First-principles data

Q: What does PBE give for LaVZn2 (P4/mmm) (on the lattice of LaMnZn2)?
A: The mean magnitude of the group velocity on the Fermi surface is 2.450 10⁵ m/s, the spin polarisation near the Fermi level is 16.47 % and the maximum local spin moment is 1.690 μ_B.

Task: estimate the r2SCAN result for Ag2AuSn (P3m1) (on the lattice of Ag2CuSn).
Answer: mean magnitude of the group velocity on the Fermi surface 10.34 10⁵ m/s

Task: estimate the PBEsol result for L12 ScGa3 (remark: doubtful).
Answer: mean magnitude of the group velocity on the Fermi surface 6.177 10⁵ m/s

Q: What does LDA give for Ca3Pb (Pm-3m) (+1.6% uniaxial strain along [001])?
A: The mean magnitude of the group velocity on the Fermi surface is 2.547 10⁵ m/s.